compound  symmetry  theory  result
Pd1 Si2 Ti1  Pmn21  PBEsol  enthalpy of formation -0.6 eV per atom
Zr2NbCo6Sn3  Immm  PET-OMat-S (machine-learned potential)  frequency of the lowest Γ-point optical mode (negative values denote imaginary frequencies) 87.74 cm⁻¹